Calculated properties

* ordered Al0.5Ga0.5N [P3m1], superlattice, 1/1 stacking: PBE electron effective mass 0.23 m_e
* SnSSe, 2D slab, double layer, interlayer rotation 180°, S at the Se top site: PBE+D3(BJ) calculated E_gap 0.57 eV
* ordered ZrSe0.5Te1.5 [P3m1]: PBE+D3(BJ) density of states within about 0.4 eV of the Fermi energy 0.324 states/eV per atom
* ordered Mo0.5W0.5GeSi [Cmm2], superlattice, 2/2 stacking: PBEsol density of states within about 0.4 eV of the Fermi energy 0.197 states/eV per atom
* ZrSSe [P3m1]: PBE calculated E_gap 0.42 eV; vs experiment: ZrSSe (P-3m1): band gap = 1.46 eV (single crystal, n-type, approximate)
* NbMoSe4 [P-6m2]: optB88-vdW (remark: doubtful: it includes the strain energy of another functional's geometry) formation energy per atom -0.72 eV/atom
* PdCl2 [C2/c]: LDA formation energy per atom -0.65 eV/atom; vs experiment: PdCl2 (phase not stated): formation enthalpy = -199 kJ/mol (298 K)
* ordered Mg0.5Zn0.5O [P3m1], superlattice, 1/1 stacking: CHGNet 0.3.0 (machine-learned potential) volume 12.3 Å^3/atom
* CuZnO2 [P3m1]: LDA formation energy per atom -1.12 eV/atom
* HfSeTe, 2D slab, double layer, interlayer rotation 180°, Te at the Se top site: PBE+D3(BJ) (remark: doubtful) WF 4.84 eV
* L21 Co2MnTi: PBEsol density of states within about 0.4 eV of the Fermi energy 0.583 states/eV per atom, spin polarisation in the vicinity of the Fermi level 46.32 %, maximum local spin moment 3.046 μ_B
* Pb2Sn2Se2TeS [P4/mmm], 3 + 3 superlattice: PBEsol formation energy per atom -0.41 eV/atom
* Pb3CdTe2Se2 [P21/m], 2 + 2 superlattice: MACE-MPA-0 (machine-learned potential) volume 31.1 Å^3/atom
* TaVCN [Pmn21], superlattice, 1/1 stacking: PET-OMat-S (machine-learned potential) volume 10.1 Å^3/atom
* TiSe2, sheet, two layers, parallel, Se over Se: PET-OMat-S+D3(BJ) (machine-learned potential) bilayer binding energy 0.291 J m⁻²
* CoNiTa4 [P4/mmm], superlattice, 1/1 stacking: PBE magnetic moment 0.16 Bohr magnetons per atom
* ordered Cd0.25Hg0.25Zn0.5S [P3m1], superlattice, 1/1 stacking: PET-MAD-S 1.6+D3(BJ) (machine-learned potential) arithmetic mean of the Voigt and Reuss shear moduli 20.25 GPa, isotropic Young's modulus in the Voigt–Reuss–Hill (VRH) scheme 55.14 GPa, elastic tensor component C11 89.96 GPa, elastic tensor component C12 51.08 GPa, elastic tensor component C13 48.55 GPa, elastic tensor component C33 125.0 GPa
* MoTe2, 2D slab: rev-vdW-DF2 unit-cell parameter a 3.530 angstrom, mean NN distance 2.729 angstrom, out-of-plane distance between the outermost atoms 3.629 angstrom
* ThPSe [P4/nmm]: revTPSS (remark: doubtful: the cells may differ in a second way, such as a distortion that only some of them made, so their differences needn't come from the stated change) density of states within about 0.4 eV of the Fermi energy 0.286 states/eV per atom
* ZrBr2Cl2 [P2], superlattice, 2/2 stacking: PET-OMAD-S+D3(BJ) (machine-learned potential) volume 27.9 Å^3/atom
* CoO2, sheet, two layers, parallel, O over O: LDA+U maximum local spin moment 1.074 μ_B, bilayer binding energy 0.080 J m⁻²
* CaH2 [Fm-3m]: PET-OMat-S+D3(BJ) (machine-learned potential) incompressibility 51 GPa
* PdRuFe4 [Cmmm], superlattice, 1/1 stacking: MACE-MPA-0 (machine-learned potential) volume 13.2 Å^3/atom
* PbCl2, sheet, two layers, parallel, Cl over Cl: rev-vdW-DF2 bilayer binding energy 0.082 J m⁻²